First-principles data

According to r2SCAN+rVV10, Rb5NbS4F2 (Amm2) has a principal component of the electric field gradient at the niobium site of 1.97 ×10²¹ V/m², a η_Q(Nb) of 0.78, a magnitude of the Nb quadrupole coupling constant of 15.3 MHz, a highest nuclear quadrupole resonance frequency of niobium of 2.42 MHz, a principal component of the electric field gradient at the fluorine site of -0.38 ×10²¹ V/m² and a η_Q(F) of 0.80.
According to r²SCAN, Y2NiRhB2N2 (P-4m2) has a compression modulus of 199 GPa.